Relaxed structures from a DFT study of interstitial O near the interface of monoclinic HfO2(001) on amorphous SiO2

They can include metastable forms and reference structures, such as a clean host or a free molecule. Learned potentials proposed many of the starting structures, and made any amorphous part.

A periodic cell (Hf50O179Si39), relaxed in r2SCAN:
268
Lattice="11.4649 0 0 0.1224 11.5557 0 0 0 26.6217" pbc="T T T"
O 0.518 4.083 0.033
O 10.475 1.844 0.077
O 2.866 8.645 0.061
O 7.929 8.866 0.111
O 3.432 11.316 0.075
O 1.18 6.715 0.219
O 6.101 4.168 0.279
O 2.749 2.292 0.491
O 9.636 5.287 0.546
O 0.573 9.298 0.487
O 7.438 0.268 0.605
O 5.465 7.018 0.725
Hf 5.662 11.421 0.671
Hf 3.554 6.788 0.916
Hf 9.98 9.026 0.964
Hf 0.757 2.24 1.204
Hf 7.715 4.51 1.21
Hf 9.107 0.806 1.384
Hf 4.69 3.2 1.374
Hf 2.387 10.099 1.528
Hf 0.116 5.582 1.581
O 3.581 4.916 1.733
Hf 6.811 8.004 1.669
O 1.166 0.316 1.752
O 8.281 2.709 1.78
O 5.828 9.738 1.864
O 10.616 7.363 1.987
O 5.451 1.457 2.349
O 7.729 6.176 2.446
O 10.109 10.703 2.38
O 0.894 3.775 2.53
O 3.271 8.357 2.542
O 10.791 1.758 2.721
O 8.599 8.682 2.71
O 6.269 4.038 2.801
O 1.642 6.277 2.835
O 3.832 10.977 2.761
O 3.522 2.868 3.215
O 10.319 5.134 3.237
O 8.127 0.581 3.268
O 1.228 9.746 3.252
O 5.869 7.596 3.479
Hf 0.198 0.015 3.636
Hf 7.125 2.315 3.667
Hf 2.601 4.636 3.691
Hf 9.48 6.985 3.697
Hf 4.816 9.367 3.73
Hf 3.955 1.067 4.012
Hf 10.841 3.366 4.143
Hf 1.755 7.945 4.115
Hf 8.649 10.32 4.08
Hf 6.3 5.703 4.158
O 1.917 0.807 4.388
O 6.634 10.057 4.43
O 8.835 3.061 4.485
O 4.303 5.409 4.461
O 11.209 7.582 4.549
O 5.849 1.335 5.017
O 10.532 10.57 5.029
O 1.293 3.656 5.089
O 8.204 5.948 5.1
O 3.632 8.268 5.142
O 11.133 1.488 5.321
O 4.354 10.746 5.328
O 6.581 3.802 5.368
O 2.049 6.098 5.413
O 8.929 8.408 5.353
O 3.578 2.065 5.889
O 1.347 8.993 5.906
O 8.263 11.312 5.914
O 10.482 4.394 5.954
O 5.941 6.605 6.04
Hf 1.574 1.76 6.271
Hf 8.461 4.08 6.332
Hf 10.832 8.646 6.324
Hf 6.26 10.983 6.278
Hf 3.912 6.377 6.368
Hf 9.887 0.441 6.694
Hf 5.3 2.77 6.7
Hf 3.09 9.675 6.727
Hf 0.757 5.083 6.775
Hf 7.684 7.37 6.768
O 2.121 11.468 7.021
O 8.946 2.258 7.107
O 4.35 4.554 7.128
O 6.682 9.138 7.067
O 11.297 6.878 7.211
O 6.196 1.071 7.64
O 10.867 10.301 7.63
O 1.639 3.374 7.7
O 8.56 5.677 7.751
O 3.989 7.978 7.754
O 0.085 1.317 7.931
O 4.763 10.548 7.913
O 6.998 3.653 7.981
O 2.432 5.94 8.036
O 9.333 8.223 8.004
O 8.823 0.119 8.508
O 4.263 2.456 8.527
O 1.995 9.325 8.494
O 11.143 4.737 8.613
O 6.656 7.065 8.675
Hf 7.897 1.902 8.888
Hf 5.653 8.837 8.925
Hf 1.077 11.142 8.861
Hf 3.307 4.233 8.968
Hf 10.216 6.545 9.043
Hf 4.689 0.624 9.27
Hf 9.372 9.859 9.334
Hf 0.147 2.92 9.359
Hf 7.081 5.234 9.422
Hf 2.487 7.582 9.441
O 2.693 0.283 9.651
O 7.374 9.604 9.668
O 9.619 2.481 9.845
O 5.076 4.909 9.86
O 0.514 7.14 9.894
O 6.576 0.875 10.238
O 11.256 10.152 10.191
O 2.01 3.201 10.297
O 8.947 5.424 10.382
O 4.422 7.758 10.384
O 0.445 1.019 10.526
O 7.318 3.325 10.527
O 5.118 10.263 10.491
O 2.816 5.626 10.636
O 9.665 7.973 10.683
O 4.307 1.649 11.063
O 2.109 8.874 11.092
O 8.961 10.982 11.118
O 11.236 3.894 11.247
Hf 2.302 1.234 11.517
O 6.694 6.131 11.506
Hf 9.198 3.658 11.575
Hf 4.69 5.942 11.633
Hf 7.039 10.51 11.563
Hf 0.112 8.3 11.672
Hf 10.619 0.008 11.819
Hf 6.115 2.232 11.79
Hf 3.854 9.488 11.892
Hf 1.543 4.612 12.028
Hf 8.401 7.079 12.305
O 7.46 8.78 12.275
O 3.025 11.168 12.34
O 4.989 3.875 12.518
O 1.449 6.915 12.551
O 10.996 9.869 12.701
O 9.632 1.688 12.774
O 2.525 2.911 12.845
O 7.199 0.701 12.856
O 7.603 3.102 13.043
O 9.3 5.009 13.049
O 3.991 7.736 13.004
O 0.711 0.715 13.112
O 10.477 7.118 13.082
O 5.453 10.524 13.072
O 3.256 5.419 13.288
O 4.76 1.597 13.613
Si 8.245 1.73 13.63
Si 3.976 3.102 13.563
O 0.433 4.814 13.631
Si 2.688 6.918 13.587
Si 10.557 5.65 13.867
Si 5.031 0.048 14.241
O 8.114 7.116 14.298
O 1.592 9.886 14.256
Si 0.867 11.374 14.447
O 10.821 11.151 15.032
O 3.841 3.484 15.087
O 2.243 7.452 15.056
O 3.952 11.009 15.11
O 8.21 1.687 15.252
O 6.158 0.238 15.37
O 10.337 5.525 15.459
Si 1.554 8.85 15.516
O 8.885 9.395 15.493
O 1.579 0.49 15.685
Si 8.225 7.899 15.68
O 11.454 8.712 15.906
Si 10.335 9.918 15.977
Si 6.907 1.378 16.22
Si 2.904 11.143 16.317
O 5.996 2.72 16.415
O 6.765 7.907 16.362
Si 4.602 3.56 16.501
O 2.376 9.637 16.687
O 4.777 5.141 16.766
O 9.164 7.278 16.875
Si 10.193 6.053 16.961
O 10.313 10.466 17.485
O 3.405 0.314 17.605
O 3.574 2.954 17.584
O 0.18 6.401 17.561
O 7.24 0.765 17.677
O 4.606 7.677 17.684
Si 6.119 8.295 17.78
O 6.366 9.88 17.899
Si 4.236 6.11 17.952
O 9.394 5.084 18.055
O 2.659 5.926 18.18
Si 3.115 1.677 18.445
O 10.157 3.925 18.536
Si 7.102 11.073 18.707
O 1.55 1.732 18.829
Si 1.214 6.282 18.791
O 6.731 7.634 19.147
Si 10.147 10.65 19.071
O 5.063 5.603 19.248
O 8.546 10.706 19.359
O 10.803 0.43 19.545
O 1.321 7.67 19.584
O 4.026 1.666 19.762
O 0.687 5.159 19.824
O 10.845 9.424 19.869
O 6.048 11.373 19.886
Si 0.52 1.409 20.044
Si 10.852 4.223 20.023
Si 6.218 6.393 20.052
O 7.466 5.445 20.392
O 11.296 2.773 20.53
Si 0.782 8.879 20.477
O 1.964 10.002 20.483
Si 4.914 0.734 20.729
O 9.876 4.861 21.134
O 1.353 0.835 21.316
O 5.501 6.802 21.465
O 5.913 1.686 21.554
Si 2.367 11.074 21.647
O 3.961 11.417 21.607
Si 8.368 5.014 21.66
O 5.248 4.174 21.972
O 0.537 8.437 22.024
O 7.778 3.593 22.232
Si 6.273 2.994 22.405
Si 5.039 5.682 22.542
O 8.297 6.195 22.789
O 3.535 5.812 23.057
O 1.869 10.434 23.07
Si 0.777 9.248 23.404
O 6.048 2.49 23.934
O 5.968 5.807 23.865
O 10.838 9.824 23.942
Si 7.347 6.591 24.056
O 10.111 0.695 24.304
O 1.657 4.752 24.334
O 7.059 8.152 24.295
O 11.25 2.975 24.389
Si 3.187 5.191 24.524
O 8.305 10.364 24.462
O 3.512 1.416 24.571
O 1.295 8.275 24.584
O 10.635 5.468 24.753
Si 9.826 10.748 24.778
Si 4.771 2.435 24.898
O 4.072 3.881 24.907
Si 0.302 4.362 25.048
Si 11.079 1.604 25.179
Si 7.266 9.425 25.291
O 8.078 6.013 25.397
O 1.105 1.041 25.643
O 3.453 6.238 25.67
O 5.944 10.236 25.692
Si 9.648 6.199 25.797
Si 2.734 1.08 25.959
O 10.109 7.71 25.997
Si 1.367 8.188 26.187
O 5.178 1.835 26.369
O 9.973 10.764 26.399

A periodic cell (Hf50O179Si39, charge -1, net moment 1 μB), relaxed in r2SCAN:
268
Lattice="11.4649 0 0 0.1224 11.5557 0 0 0 26.6217" pbc="T T T"
O 0.51 4.078 0.031
O 10.469 1.831 0.072
O 2.854 8.643 0.07
O 7.912 8.862 0.103
O 3.426 11.314 0.072
O 1.15 6.723 0.193
O 6.096 4.163 0.269
O 2.74 2.289 0.488
O 9.637 5.28 0.548
O 0.561 9.306 0.492
O 7.427 0.263 0.599
O 5.433 7.01 0.745
Hf 5.649 11.418 0.681
Hf 3.52 6.783 0.94
Hf 9.966 9.026 0.961
Hf 0.748 2.237 1.206
Hf 7.708 4.509 1.204
Hf 9.093 0.805 1.385
Hf 4.688 3.196 1.373
Hf 2.381 10.101 1.536
Hf 0.112 5.583 1.579
O 3.571 4.9 1.722
Hf 6.797 7.999 1.665
O 1.163 0.319 1.753
O 8.28 2.71 1.772
O 5.821 9.735 1.86
O 10.608 7.361 1.975
O 5.447 1.452 2.34
O 7.724 6.174 2.435
O 10.103 10.703 2.372
O 0.891 3.775 2.527
O 3.269 8.363 2.545
O 10.786 1.757 2.721
O 8.59 8.685 2.689
O 6.266 4.034 2.792
O 1.66 6.285 2.803
O 3.833 10.979 2.753
O 3.523 2.867 3.216
O 10.321 5.134 3.232
O 8.123 0.585 3.261
O 1.226 9.75 3.255
O 5.877 7.603 3.484
Hf 0.192 0.018 3.644
Hf 7.124 2.318 3.671
Hf 2.594 4.631 3.689
Hf 9.473 6.989 3.689
Hf 4.814 9.37 3.736
Hf 3.95 1.065 4.017
Hf 1.755 7.945 4.12
Hf 8.643 10.32 4.079
Hf 10.839 3.366 4.151
Hf 6.297 5.7 4.156
O 1.913 0.805 4.386
O 4.298 5.41 4.439
O 6.629 10.076 4.416
O 8.835 3.05 4.488
O 11.206 7.585 4.529
O 5.847 1.34 5.009
O 10.53 10.567 5.026
O 1.293 3.652 5.087
O 8.204 5.949 5.09
O 3.63 8.271 5.137
O 11.134 1.488 5.329
O 8.918 8.415 5.309
O 4.349 10.752 5.324
O 6.585 3.802 5.359
O 2.042 6.092 5.393
O 3.576 2.054 5.888
O 10.479 4.4 5.941
O 1.344 8.987 5.905
O 8.263 11.321 5.907
O 5.931 6.592 6.023
Hf 1.574 1.749 6.285
Hf 8.46 4.08 6.341
Hf 10.819 8.654 6.305
Hf 6.255 10.992 6.282
Hf 3.905 6.369 6.36
Hf 9.878 0.446 6.717
Hf 5.301 2.77 6.704
Hf 3.082 9.68 6.737
Hf 0.757 5.067 6.783
Hf 7.675 7.371 6.754
O 6.668 9.137 7.029
O 2.103 11.462 7.021
O 8.978 2.283 7.137
O 4.346 4.547 7.108
O 11.306 6.873 7.181
O 6.203 1.076 7.633
O 10.869 10.299 7.631
O 1.64 3.358 7.698
O 8.561 5.675 7.745
O 3.983 7.969 7.735
O 9.326 8.226 7.913
O 4.762 10.554 7.906
O 0.08 1.312 7.959
O 6.995 3.655 7.976
O 2.437 5.921 8.016
O 8.823 0.135 8.504
O 4.265 2.461 8.516
O 2.013 9.332 8.505
O 11.123 4.7 8.605
O 6.644 7.061 8.632
Hf 7.901 1.918 8.921
Hf 5.646 8.837 8.908
Hf 1.071 11.139 8.899
Hf 3.304 4.226 8.971
Hf 10.22 6.564 8.992
Hf 4.703 0.64 9.291
Hf 9.381 9.832 9.324
Hf 0.153 2.894 9.388
Hf 7.056 5.244 9.427
Hf 2.519 7.567 9.435
O 2.684 0.317 9.635
O 7.377 9.543 9.641
O 5.069 4.927 9.829
O 0.556 7.069 9.836
O 9.618 2.464 9.956
O 6.608 0.904 10.213
O 11.281 10.104 10.198
O 1.998 3.206 10.291
O 8.949 5.467 10.386
O 4.459 7.763 10.358
O 7.318 3.383 10.533
O 9.718 7.979 10.509
O 5.132 10.271 10.481
O 0.413 1.004 10.588
O 2.827 5.622 10.638
O 4.323 1.656 11.054
O 2.128 8.793 11.088
O 8.949 10.927 11.054
O 11.244 3.917 11.274
Hf 2.3 1.217 11.535
Hf 9.202 3.807 11.514
O 6.703 6.12 11.514
Hf 4.695 5.92 11.647
Hf 0.13 8.283 11.553
Hf 7.033 10.442 11.556
Hf 6.148 2.191 11.852
Hf 3.897 9.46 11.91
Hf 10.684 11.468 11.937
Hf 1.535 4.612 12.054
O 3.03 11.134 12.285
O 7.617 8.785 12.37
O 5.064 3.917 12.541
Hf 8.394 7.041 12.483
O 1.352 6.822 12.582
O 11.04 9.762 12.741
O 6.651 0.504 12.812
O 2.565 2.906 12.799
O 7.929 2.832 12.931
O 3.951 7.635 12.923
O 9.562 5.157 13.086
O 10.35 7.511 13.052
O 5.413 10.204 13.13
O 0.705 0.632 13.163
O 9.323 0.651 13.308
O 3.242 5.366 13.262
O 4.813 1.697 13.607
Si 3.997 3.139 13.554
Si 2.651 6.856 13.564
O 0.627 4.673 13.826
Si 5.377 0.075 14.031
Si 8.869 1.991 14.02
O 10.219 2.896 13.972
Si 10.572 4.465 14.217
O 1.693 9.814 14.261
O 8.002 6.87 14.415
Si 0.95 11.29 14.5
O 4.203 11.234 14.989
O 3.782 3.547 15.068
O 2.376 7.398 15.062
O 10.986 10.974 15.225
O 6.402 0.265 15.307
O 8.251 1.999 15.521
O 9.218 8.942 15.539
Si 1.804 8.835 15.564
O 1.731 0.447 15.655
O 10.306 4.743 15.776
Si 8.37 7.575 15.802
Si 10.521 9.699 16.105
O 0.326 8.675 16.196
Si 3.179 11.206 16.186
Si 6.899 1.448 16.258
O 5.876 2.713 16.436
Si 4.518 3.594 16.488
O 6.978 7.854 16.552
O 2.778 9.656 16.575
O 4.752 5.169 16.769
O 9.197 6.713 16.923
Si 10.3 5.569 17.153
O 3.565 0.397 17.531
O 0.287 6.217 17.462
O 3.454 3.045 17.57
O 10.171 10.226 17.58
O 4.691 7.705 17.68
O 7.147 0.851 17.75
Si 6.185 8.34 17.841
O 6.344 9.935 17.875
Si 4.296 6.155 17.966
O 2.734 6.041 18.296
Si 3.096 1.698 18.372
O 9.992 4.627 18.462
O 1.517 1.63 18.701
Si 7.008 11.134 18.73
Si 1.229 6.308 18.769
Si 10.022 10.617 19.12
O 5.159 5.644 19.238
O 6.731 7.764 19.277
O 10.719 0.417 19.421
O 8.435 10.768 19.426
O 1.142 7.747 19.483
O 3.953 1.749 19.732
O 0.704 5.2 19.832
Si 0.415 1.434 19.873
Si 10.778 4.365 19.876
O 5.909 11.376 19.888
O 11.131 2.825 20.144
Si 6.247 6.46 20.098
O 10.688 9.467 20.052
O 7.511 5.519 20.407
Si 0.681 8.904 20.483
O 1.834 10.06 20.45
Si 4.801 0.787 20.703
O 9.884 4.83 21.148
O 1.188 0.925 21.222
O 5.83 1.705 21.538
O 5.497 6.82 21.505
Si 2.21 11.17 21.588
O 3.804 11.514 21.573
Si 8.379 5.012 21.67
O 5.222 4.195 21.968
O 0.565 8.404 22.029
O 7.745 3.589 22.194
Si 6.237 3.001 22.385
Si 5.026 5.691 22.564
O 8.306 6.167 22.827
O 1.726 10.534 23.021
O 3.523 5.83 23.078
Si 0.732 9.272 23.387
O 6.031 2.497 23.919
O 5.962 5.793 23.884
O 10.76 9.78 23.908
Si 7.339 6.579 24.077
O 10.114 0.677 24.293
O 1.643 4.748 24.333
O 7.052 8.145 24.296
O 11.241 2.963 24.39
Si 3.17 5.193 24.538
O 8.262 10.382 24.461
O 3.501 1.417 24.568
O 1.299 8.348 24.582
O 10.616 5.456 24.752
Si 9.793 10.738 24.765
Si 4.761 2.436 24.893
O 4.059 3.881 24.904
Si 0.288 4.354 25.047
Si 11.074 1.588 25.178
Si 7.242 9.424 25.292
O 8.062 6.01 25.426
O 1.1 1.029 25.638
O 3.432 6.234 25.688
O 5.916 10.226 25.696
Si 9.642 6.196 25.803
Si 2.728 1.078 25.958
O 10.095 7.71 25.988
Si 1.355 8.205 26.184
O 5.171 1.834 26.36
O 9.957 10.751 26.381

A periodic cell (Hf50O179Si39, charge -1, net moment 1 μB), relaxed in r2SCAN:
268
Lattice="11.4649 0 0 0.1224 11.5557 0 0 0 26.6217" pbc="T T T"
O 0.526 4.078 0.03
O 10.475 1.842 0.087
O 2.867 8.639 0.079
O 7.924 8.849 0.099
O 3.429 11.311 0.067
O 1.157 6.723 0.184
O 6.125 4.154 0.269
O 2.753 2.287 0.487
O 9.643 5.285 0.522
O 0.57 9.305 0.501
O 7.435 0.255 0.601
O 5.441 7.011 0.728
Hf 5.659 11.408 0.682
Hf 3.532 6.776 0.937
Hf 9.977 9.018 0.97
Hf 0.76 2.226 1.211
Hf 7.734 4.49 1.208
Hf 9.104 0.789 1.392
Hf 4.707 3.188 1.37
Hf 2.39 10.096 1.541
Hf 0.118 5.574 1.572
O 3.588 4.891 1.72
Hf 6.805 7.987 1.66
O 1.171 0.31 1.755
O 8.293 2.691 1.782
O 5.833 9.726 1.861
O 10.614 7.35 1.975
O 5.455 1.44 2.338
O 7.728 6.162 2.424
O 10.112 10.687 2.381
O 0.895 3.765 2.524
O 3.273 8.349 2.545
O 10.793 1.74 2.725
O 8.596 8.668 2.701
O 6.275 4.015 2.788
O 1.664 6.27 2.796
O 3.843 10.968 2.754
O 3.53 2.853 3.212
O 10.314 5.113 3.214
O 8.123 0.56 3.263
O 1.234 9.738 3.26
O 5.872 7.582 3.467
Hf 0.195 0.003 3.652
Hf 7.122 2.295 3.672
Hf 2.597 4.615 3.685
Hf 9.477 6.97 3.693
Hf 4.819 9.352 3.733
Hf 3.949 1.054 4.022
Hf 10.839 3.348 4.147
Hf 6.299 5.684 4.144
Hf 1.755 7.928 4.116
Hf 8.651 10.303 4.09
O 1.916 0.794 4.385
O 4.301 5.388 4.436
O 6.636 10.04 4.428
O 8.835 3.021 4.49
O 11.208 7.559 4.535
O 5.849 1.317 5.013
O 10.532 10.554 5.03
O 1.292 3.632 5.079
O 8.201 5.928 5.072
O 3.628 8.254 5.129
O 11.132 1.47 5.333
O 8.933 8.393 5.339
O 4.351 10.73 5.322
O 6.581 3.781 5.356
O 2.048 6.072 5.385
O 3.577 2.03 5.894
O 10.474 4.378 5.931
O 1.34 8.957 5.904
O 8.263 11.306 5.915
O 5.929 6.59 5.998
Hf 1.57 1.735 6.294
Hf 8.456 4.045 6.337
Hf 10.827 8.611 6.332
Hf 6.256 10.967 6.284
Hf 3.908 6.345 6.355
Hf 9.882 0.422 6.722
Hf 5.307 2.744 6.713
Hf 7.672 7.344 6.749
Hf 3.08 9.655 6.726
Hf 0.755 5.043 6.772
O 2.089 11.435 7.01
O 8.974 2.249 7.15
O 4.341 4.522 7.106
O 6.692 9.129 7.055
O 11.297 6.84 7.193
O 6.19 1.037 7.644
O 10.857 10.27 7.626
O 1.642 3.341 7.687
O 8.548 5.656 7.707
O 3.97 7.947 7.721
O 4.753 10.511 7.9
O 0.068 1.296 7.964
O 6.998 3.611 7.964
O 2.42 5.9 8.01
O 9.329 8.18 8.001
O 8.821 0.091 8.534
O 4.261 2.425 8.526
O 1.99 9.302 8.49
O 11.127 4.676 8.579
O 6.608 7.021 8.572
Hf 7.911 1.9 8.942
Hf 5.644 8.795 8.905
Hf 1.05 11.112 8.879
Hf 3.28 4.186 8.958
Hf 10.194 6.486 9.036
Hf 4.686 0.587 9.272
Hf 9.362 9.814 9.35
Hf 0.078 2.894 9.43
Hf 7.075 5.225 9.409
Hf 2.463 7.543 9.41
O 2.675 0.272 9.612
O 7.371 9.492 9.688
O 5.053 4.872 9.811
O 0.503 7.052 9.873
O 9.583 2.46 9.962
O 6.598 0.819 10.236
O 11.257 10.066 10.185
O 1.98 3.149 10.29
O 8.969 5.338 10.277
O 4.374 7.74 10.335
O 7.245 3.317 10.534
O 5.109 10.22 10.466
O 0.413 0.949 10.563
O 2.81 5.588 10.619
O 9.659 7.892 10.715
O 4.305 1.563 11.062
O 2.067 8.763 11.087
O 8.961 10.851 11.138
O 6.639 6.342 11.245
O 11.234 3.964 11.283
Hf 2.288 1.186 11.507
Hf 4.702 5.91 11.564
Hf 7.008 10.427 11.576
Hf 9.13 3.765 11.719
Hf 0.114 8.118 11.68
Hf 6.138 2.146 11.792
Hf 3.835 9.42 11.854
Hf 10.755 11.396 11.873
Hf 1.555 4.572 12.035
O 2.951 11.074 12.252
Hf 8.418 7.115 12.406
O 7.345 8.76 12.413
O 5.039 3.83 12.458
O 7.913 5.185 12.642
O 1.471 6.834 12.596
O 10.965 9.647 12.726
O 2.566 2.86 12.81
O 7.148 0.5 12.915
O 9.651 1.322 12.901
O 7.63 2.831 13.037
O 10.457 6.611 12.977
O 3.999 7.703 12.99
O 0.731 0.608 13.146
O 5.354 10.471 13.053
O 3.356 5.376 13.255
Si 4.013 3.095 13.515
O 4.791 1.579 13.597
O 9.735 4.156 13.586
Si 2.739 6.844 13.598
Si 8.26 1.484 13.664
O 0.759 4.73 13.817
Si 10.745 5.314 14.043
Si 5.012 0.02 14.212
O 1.601 9.821 14.286
O 8.36 7.144 14.426
Si 0.858 11.297 14.491
O 3.884 3.479 15.041
O 10.799 11.034 15.03
O 3.866 11.064 15.038
O 2.301 7.383 15.072
O 8.185 1.521 15.293
O 6.077 0.157 15.415
Si 1.609 8.778 15.537
O 10.63 5.473 15.656
O 1.505 0.397 15.78
Si 8.352 7.747 15.884
O 8.944 9.278 15.859
O 11.517 8.661 15.968
Si 10.415 9.868 16.091
Si 6.865 1.294 16.235
Si 2.907 11.095 16.314
O 5.988 2.663 16.422
Si 4.604 3.52 16.469
O 6.846 7.772 16.463
O 2.466 9.562 16.688
O 4.793 5.096 16.771
O 9.159 6.956 17.079
Si 10.4 5.934 17.17
O 3.533 2.916 17.515
O 3.46 0.262 17.581
O 10.509 10.53 17.553
O 7.192 0.732 17.718
O 0.272 6.679 17.706
O 4.631 7.647 17.681
Si 6.138 8.262 17.809
Si 4.276 6.081 17.947
O 6.352 9.851 17.892
O 2.707 5.928 18.218
O 10.151 4.765 18.32
Si 3.131 1.63 18.39
Si 7.089 11.024 18.726
O 1.566 1.626 18.77
Si 1.332 6.423 18.883
Si 10.178 10.636 19.115
O 5.102 5.581 19.245
O 6.716 7.669 19.22
O 8.56 10.641 19.324
O 10.763 0.422 19.67
O 4.078 1.674 19.684
O 1.559 7.79 19.695
Si 10.822 4.449 19.789
O 0.739 5.292 19.878
O 10.874 9.386 19.89
O 6.04 11.31 19.928
Si 0.468 1.497 19.958
O 11.168 2.903 20.055
Si 6.219 6.393 20.072
O 7.472 5.438 20.37
Si 0.853 8.976 20.509
O 1.899 10.224 20.498
Si 4.922 0.758 20.704
O 9.874 4.868 21.04
O 1.293 1.08 21.316
O 5.956 1.711 21.491
O 5.499 6.79 21.48
O 3.78 0.019 21.628
Si 8.392 5.016 21.627
Si 2.29 11.296 21.665
O 5.255 4.168 21.974
O 0.626 8.528 22.052
O 7.797 3.604 22.224
Si 6.294 2.993 22.387
Si 5.047 5.67 22.558
O 8.318 6.202 22.753
O 3.547 5.807 23.075
O 1.787 10.633 23.082
Si 0.789 9.363 23.424
O 6.048 2.455 23.903
O 5.998 5.796 23.862
O 10.807 9.842 23.938
Si 7.372 6.595 24.029
O 10.09 0.709 24.316
O 1.68 4.704 24.33
O 7.07 8.155 24.27
O 11.232 2.979 24.393
Si 3.199 5.175 24.538
O 8.283 10.379 24.467
O 3.507 1.419 24.566
O 1.337 8.396 24.591
O 10.671 5.485 24.742
Si 9.802 10.762 24.788
Si 4.782 2.42 24.887
O 4.109 3.877 24.902
Si 0.313 4.358 25.047
Si 11.071 1.609 25.189
Si 7.256 9.417 25.289
O 8.108 6.019 25.361
O 1.101 1.045 25.64
O 3.439 6.223 25.684
O 5.93 10.217 25.693
Si 9.67 6.209 25.781
Si 2.733 1.078 25.957
O 10.119 7.723 25.982
Si 1.367 8.21 26.19
O 5.188 1.823 26.356
O 9.963 10.764 26.404
